formula & system & functional & ground-state Bader charge of Ge [e] & final-state Bader charge of Ge, including the core-hole charge [e] \\
\hline
bare Ge(100) in the p(2×2) buckled-dimer reconstruction & surface Ge atom (bonded to 3 Ge, and to N of the adsorbate; 0.5 Å below the adsorbate-free surface's top heavy atom) beside intact adsorbed NMe3, surface coverage 0.78 nm⁻² & r2SCAN on r2SCAN+rVV10 geometries & 0.26 & 0.05 \\